Calculated properties

NiThSi in P6_3/mmc was studied in r²SCAN, where its flat-surface solar absorptance equals 47 %, its plasmonic quality factor −ε1/ε2 at 633 nm equals 0.00, its reflectance R at λ = 633 nm equals 49 %, its absolute reflectance anisotropy between polarizations at 633 nm equals 1 points and its ratio of the two largest principal plasma energies (smaller/larger) equals 1. Within r²SCAN, LiPt4Ga8 in Pm-3m is found to have a flat-surface solar absorptance of 24 %, a plasmonic quality factor −ε1/ε2 at 633 nm of 2.11, a reflectance R at λ = 633 nm of 80 %, a luminous transmittance in daylight (10 nm film) of 51 %, an absolute reflectance anisotropy between polarizations at 633 nm of 0 points and a ratio of the two largest principal plasma energies (smaller/larger) of 1. nickeline (NiAs) in P63/mmc was studied in r²SCAN, where its flat-surface solar absorptance equals 33 %, its plasmonic quality factor −ε1/ε2 at 633 nm equals 0.69, its reflectance R at λ = 633 nm equals 67 %, its luminous transmittance in daylight (10 nm film) equals 32 %, its absolute reflectance anisotropy between polarizations at 633 nm equals 1 points and its imaginary part of the interband dielectric function averaged over 800–2500 nm equals 34.3. Within r²SCAN, PtSrN in P4_2/mmc is found to have a flat-surface solar absorptance of 49 %, a plasmonic quality factor −ε1/ε2 at 633 nm of 0.01, a reflectance R at λ = 633 nm of 50 % and a luminous transmittance in daylight (10 nm film) of 71 %. NbTi2NaS6 in P-31m was studied in r²SCAN+rVV10, where its flat-surface solar absorptance equals 64 %, its plasmonic quality factor −ε1/ε2 at 633 nm equals 0.00 and its reflectance R at λ = 633 nm equals 43 %. Within r²SCAN, CaPtSi in Pnma is found to have a flat-surface solar absorptance of 41 %, a plasmonic quality factor −ε1/ε2 at 633 nm of 0.57, a reflectance R at λ = 633 nm of 58 % and a luminous transmittance in daylight (10 nm film) of 45 %. AlCu2Li in Fm-3m was studied in r²SCAN, where its flat-surface solar absorptance equals 20 %, its plasmonic quality factor −ε1/ε2 at 250 nm equals 0.66, its reflectance R at λ = 250 nm equals 48 %, its luminous transmittance in daylight (10 nm film) equals 56 %, its absolute reflectance anisotropy between polarizations at 250 nm equals 0 points and its ratio of the two largest principal plasma energies (smaller/larger) equals 1. Ru2Mg2Ge in I4/mmm was studied in r²SCAN, where its flat-surface solar absorptance equals 46 %, its plasmonic quality factor −ε1/ε2 at 633 nm equals 0.00, its reflectance R at λ = 633 nm equals 49 %, its luminous transmittance in daylight (10 nm film) equals 26 %, its absolute reflectance anisotropy between polarizations at 633 nm equals 8 points and its imaginary part of the interband dielectric function averaged over 800–2500 nm equals 18.1. SrCu in P63/mmc was studied in r²SCAN, where its flat-surface solar absorptance equals 34 %, its plasmonic quality factor −ε1/ε2 at 633 nm equals 1.45, its reflectance R at λ = 633 nm equals 70 % and its absolute reflectance anisotropy between polarizations at 633 nm equals 22 points. Within r²SCAN, Ni2YGe2 in I4/mmm is found to have a flat-surface solar absorptance of 45 %, a plasmonic quality factor −ε1/ε2 at 633 nm of 0.00, a reflectance R at λ = 633 nm of 40 %, a luminous transmittance in daylight (10 nm film) of 40 %, an absolute reflectance anisotropy between polarizations at 633 nm of 14 points and an imaginary part of the interband dielectric function averaged over 800–2500 nm of 23.0. Within r²SCAN, AlZn3Li2 in P6_3/mmc is found to have a flat-surface solar absorptance of 31 %, a plasmonic quality factor −ε1/ε2 at 300 nm of 1.54, a reflectance R at λ = 300 nm of 70 %, a luminous transmittance in daylight (10 nm film) of 13 % and an absolute reflectance anisotropy between polarizations at 300 nm of 5 points. Cd2Pd in Pnma was studied in r²SCAN, where its flat-surface solar absorptance equals 25 %, its plasmonic quality factor −ε1/ε2 at 633 nm equals 1.53, its reflectance R at λ = 633 nm equals 77 % and its luminous transmittance in daylight (10 nm film) equals 43 %.